La2O3 [P-3m1], A-type structure, in shear on (11-20) along [0001], other stresses relaxed by HSE06 on r2SCAN geometries (remark: the indices depend on the axes' setting, which may be turned 180° about c from the usual one; on a coarse k-mesh that may miss the band edges) -> band gap (at r2SCAN's highest stress) 4.61 eV
C [Fd-3m], ordered alloy with nitrogen at a site fraction x = 1/16 on the carbon sublattice, electrically neutral R3m cell of C15N, shear loading along [11-2] on (111), fully relaxed apart from the imposed shear by HSE06 on r2SCAN geometries (remark: the cell distorts with no load, and only one orientation of that was followed; on a coarse k-mesh that may miss the band edges) -> band gap (from the highest filled to the lowest empty level, so zero if the guest adds carriers, at r2SCAN's highest stress) 0.00 eV